Computed values

- Co4Nb2O9 (P-3c1): r2SCAN+U (remark: without scattering by spins) a-axis lattice thermal conductivity κ_lat at 300 K (r2SCAN+U, phonon BTE) 4.48 W m-1 K-1, lattice contribution to the thermal conductivity along b at 300 K (Peierls–Boltzmann equation, r2SCAN with a Hubbard U correction) 4.48 W m-1 K-1, c-axis lattice thermal conductivity at 300 K from the Boltzmann transport equation with r2SCAN+U 4.35 W m-1 K-1, largest principal value of the r2SCAN+U BTE lattice thermal conductivity tensor at 300 K 4.48 W m-1 K-1, orientation-averaged κ_ph at 300 K with all elements monoisotopic (Boltzmann transport, r2SCAN with a Hubbard U correction) 4.45 W m-1 K-1
- elpasolite Cs2NaYF6 (Fm-3m): r²SCAN volumetric mass density 4.44 g/cc, formation energy ΔE_cp relative to the most competing phases -24 meV atom⁻¹, energy of cohesion 4.79 eV atom⁻¹
- Ga₆GeAs₄Se₅ (Imm2): r²SCAN mean atomic volume 24.0 Å^3/atom
- Zr₃Pb₄GeO₁₂(10-11) surface (R3m): r²SCAN (remark: may be polar) surface energy per unit area 1.28 J m-2